Simulation summary

r²SCAN run on WZnSi2 [I-4m2] finished: ΔEf = 0.34 eV atom⁻¹
PBEsol run on UCoP2 [#139] finished: ΔEf = -0.85 eV atom⁻¹
r²SCAN run on vanadium hemicarbide [#164] finished: ΔEf = -0.60 eV atom⁻¹; vs experimental value: V2C (phase not stated): formation enthalpy = -146 kJ/mol (298 K)
TM run on TaPt6Sb [#123] finished: ΔEf = -0.43 eV atom⁻¹
r²SCAN run on YCuS2 [#62] finished: ΔEf = -1.63 eV atom⁻¹
HSE06 run on Ti5C3P2 [#166] finished: ΔEf = -1.14 eV atom⁻¹
LDA run on Cd4HgSe2Te3 [R3m] (remark: doubtful: it includes the strain energy of another functional's geometry) finished: ΔEf = -0.30 eV atom⁻¹
HSE06 run on PtPd2Cu [#123] finished: ΔEf = -0.13 eV atom⁻¹
LDA run on UAg2Si2 [#139] (remark: doubtful: it includes the strain energy of another functional's geometry) finished: ΔEf = -0.03 eV atom⁻¹
r²SCAN run on SnHg5SeTe5 [#6] finished: ΔEf = -0.12 eV atom⁻¹
PBEsol run on Ti3MoAl2 [#65] finished: ΔEf = -0.38 eV atom⁻¹
r²SCAN run on K2ZrTaS6 [#225] finished: ΔEf = -1.34 eV atom⁻¹
MACE-MPA-0 (machine-learned potential) run on LiBaCoH6 [F-43m] finished: ΔEf = -0.39 eV atom⁻¹
r²SCAN run on CdCuAs [#109] finished: ΔEf = 0.07 eV atom⁻¹
HSE06 run on BaSbO3 [#12] finished: ΔEf = -2.07 eV atom⁻¹
SOGGA run on Sr2Pd4As3Sb [#115] finished: ΔEf = -0.77 eV atom⁻¹
r²SCAN run on OsIn3 [#136] finished: ΔEf = -0.07 eV atom⁻¹
RPA@r²SCAN run on Ir2PtCu [P4/mmm] finished: ΔEf = 0.17 eV atom⁻¹
PET-OMat-S (machine-learned potential) run on Ge7S5Se2 [#166] finished: ΔEf = -0.20 eV atom⁻¹
PBEsol run on V2CrP6 [#191] finished: ΔEf = 0.19 eV atom⁻¹
TM run on NbSn2Se6 [C2/m] (remark: doubtful: it includes the strain energy of another functional's geometry) finished: ΔEf = -0.54 eV atom⁻¹
MACE-MPA-0 (machine-learned potential) run on Mo2RhNi [P4/mmm] finished: ΔEf = -0.06 eV atom⁻¹
SCAN run on NaZr2Cl6 [#162] (remark: doubtful: it includes the strain energy of another functional's geometry) finished: ΔEf = -1.89 eV atom⁻¹
LDA run on RuNi3 [#221] finished: ΔEf = 0.15 eV atom⁻¹